Computed values

amorphous In-Ga-Zn oxide (In:Ga:Zn = 10:1:1), O atom (bonded to 4 In at 2.12 to 2.26 Å), defect-free, quenched sample 7
functional: HSE06 on r2SCAN geometries
remark: such values missed their lab check; a learned potential made the glass
quadrupole coupling C_Q of ¹⁷O: 1.91 MHz

amorphous In-Ga-Zn oxide (In:Ga:Zn = 3:1:1), O atom (bonded to 2 In and 1 Zn at 1.89 to 2.13 Å), defect-free, quenched sample 6
functional: r2SCAN meta-GGA
remark: such values missed their lab check; a learned potential made the glass
quadrupole coupling C_Q of ¹⁷O: 4.85 MHz
field-gradient asymmetry η: 0.42